DFT results

compound & space group & system & functional & remark & result \\
\hline
AlFe5V4 & P4/mmm, tetragonal & - & PBEsol & - & electronic density of states near the Fermi level (within about 0.2 eV) 1.011 states/eV per atom; spin polarisation near the Fermi level 60.28 %; largest atomic spin magnetic moment 0.990 μ_B \\
BiO6Pb2Ru & P2_1/c, monoclinic & (001) surface plane, thickness t = 8.3 Å & PBEsol & not the ground state & electronic density of states near the Fermi level (within about 0.2 eV) 0.259 states/eV per atom; spin polarisation near the Fermi level 28.18 %; largest atomic spin magnetic moment 1.289 μ_B \\
Co3Mn & I4/mmm, tetragonal & (100) surface plane, thickness t = 6.9 Å & r²SCAN & - & electronic density of states near the Fermi level (within about 0.2 eV) 0.744 states/eV per atom; spin polarisation near the Fermi level -47.32 %; largest atomic spin magnetic moment 3.892 μ_B \\
Ga4Rh & P-42_1c, tetragonal & (001) surface plane, thickness t = 13.0 Å & r²SCAN & - & electronic density of states near the Fermi level (within about 0.2 eV) 0.271 states/eV per atom \\
Zr6RuIn & R-3 & (10-10) surface, 4.7 Å film & GAM & - & electronic density of states near the Fermi level (within about 0.2 eV) 1.253 states/eV per atom \\
AlCu2PtSc4 & R-3m, rhombohedral & (11-20) surface plane, thickness t = 11.5 Å & HSE06 & - & electronic density of states near the Fermi level (within about 0.2 eV) 0.582 states/eV per atom \\
C2MnY & P6_3/mmc, hexagonal & (11-20) surface plane, thickness t = 8.4 Å & HSE06 & - & electronic density of states near the Fermi level (within about 0.2 eV) 0.188 states/eV per atom; spin polarisation near the Fermi level -22.75 % \\
Cu2Ni3Ge2 & R-3m & (0001) surface, 12.3 Å film & HSE06 & - & electronic density of states near the Fermi level (within about 0.2 eV) 0.292 states/eV per atom \\
Pt2SiSr & P6_222, hexagonal & (11-20) surface plane, thickness t = 10.3 Å & r²SCAN & - & electronic density of states near the Fermi level (within about 0.2 eV) 0.304 states/eV per atom \\
AgScSn & P-6m2, hexagonal & - & SCAN & - & electronic density of states near the Fermi level (within about 0.2 eV) 0.480 states/eV per atom; average electron speed at the Fermi level 5.104 10⁵ m/s \\
IrRh4 & - & (110)-cut slab, approx. thickness: 8 Å, orientation: {210} (parent cubic basis), substitution: Co for outermost Rh & mBEEF & - & electronic density of states near the Fermi level (within about 0.2 eV) 1.124 states/eV per atom; spin polarisation near the Fermi level -3.54 %; largest atomic spin magnetic moment 2.077 μ_B \\
Al4Pd5Ta & P4/mmm, tetragonal & (101) surface plane, thickness t = 8.7 Å & PBEsol & - & electronic density of states near the Fermi level (within about 0.2 eV) 0.499 states/eV per atom \\
YAlSi2 & P-3m1 & - & PBEsol & - & electronic density of states near the Fermi level (within about 0.2 eV) 0.294 states/eV per atom; Voigt–Reuss–Hill shear modulus 42.86 GPa; VRH-averaged elastic modulus E 110.4 GPa; C11 146.6 GPa; C12 72.91 GPa; C13 55.01 GPa \\
C3Hf4N & P4/mmm, tetragonal & (110) surface plane, thickness t = 11.4 Å & r²SCAN & - & electronic density of states near the Fermi level (within about 0.2 eV) 0.145 states/eV per atom \\
Bi2InTe4 & R-3m, rhombohedral & freestanding sheet, N = 2 layers & r2SCAN+D4 & - & electronic density of states near the Fermi level (within about 0.2 eV) 0.459 states/eV per atom \\
Y2ZnAl & P4/mmm & - & N12 & - & electronic density of states near the Fermi level (within about 0.2 eV) 0.620 states/eV per atom; average electron speed at the Fermi level 3.473 10⁵ m/s \\